Computed values

Task: estimate the DFT-PBE result for Pt (Fm-3m).
Answer: density 20.74 g/cm3, average nearest-neighbor distance ⟨d_NN⟩ 2.806 Å, unit cell dimension a 3.968 Å and Pt-site bond length averaged over the 12 nearest neighbours 2.806 Å
Experiment gives it a density of 21.5 g/cm³ (cubic, 298 K) and a = 3.92 Å (cubic).

Q: What does DFT-PBEsol give for L10 iron palladium (spins alternating (100) planes)?
A: The density is 10.24 g/cm3 and the average nearest-neighbor distance ⟨d_NN⟩ is 2.630 Å.

Q: What does DFT-PBE give for Cr2Nb4C3 (P-3m1)?
A: The density is 7.378 g/cm3, the average nearest-neighbor distance ⟨d_NN⟩ is 2.103 Å, the unit cell dimension a is 3.062 Å, the lattice constant c is 14.18 Å and the Cr-site bond length averaged over the 3 nearest neighbours is 2.011 Å.

Q: What does PBE+D3(BJ) give for MoTiS2Se2 (P3m1, trigonal)?
A: The density is 5.329 g/cm3, the average nearest-neighbor distance ⟨d_NN⟩ is 2.451 Å, the unit cell dimension a is 3.286 Å, the lattice constant c is 12.19 Å and the Ti-site bond length averaged over the 6 nearest neighbours is 2.472 Å.

Task: estimate the DFT-PBE result for Bi2MnFeO6 (R3, rhombohedral).
Answer: density 8.246 g/cm3, average nearest-neighbor distance ⟨d_NN⟩ 2.035 Å, unit cell dimension a 5.601 Å, lattice constant c 13.89 Å and Mn-site bond length averaged over the 6 nearest neighbours 1.991 Å

Q: What does DFT-PBE give for antiperovskite Co3SnC (Pm-3m) (+2.4% biaxial strain in the (001) plane)?
A: The density is 8.728 g/cm3, the average nearest-neighbor distance ⟨d_NN⟩ is 2.088 Å, the distance from cobalt to the closest atom in its first coordination shell is 1.889 Å, the longest center-to-vertex distance in the Co coordination polyhedron is 1.967 Å and the lattice strain perpendicular to the (001) planes is -1.654 %.

Q: What does DFT-PBEsol give for trimagnesium dibismuthide (Pn-3m, cubic)?
A: The density is 5.279 g/cm3, the average nearest-neighbor distance ⟨d_NN⟩ is 2.927 Å, the unit cell dimension a is 6.759 Å and the Mg-site bond length averaged over the 4 nearest neighbours is 2.927 Å.
Experimentally, Mg3Bi2 (P-3m1) has a density of 5.945 g/cm³ (298 K).

Task: estimate the DFT-PBE result for Al3Ta3N8 (R-3m, rhombohedral).
Answer: density 7.899 g/cm3, average nearest-neighbor distance ⟨d_NN⟩ 1.990 Å, unit cell dimension a 6.024 Å, lattice constant c 14.77 Å and average first-shell bond length around the Ta site 2.015 Å